Calculated properties

ordered Zr1.5Ti0.5InC (No. 156); HSE; theoretical bandgap energy: 0.00 eV
KTaAs2 (I-42d), -0.8% biaxial strain in the (001) plane; optB88-vdW; theoretical bandgap energy: 0.58 eV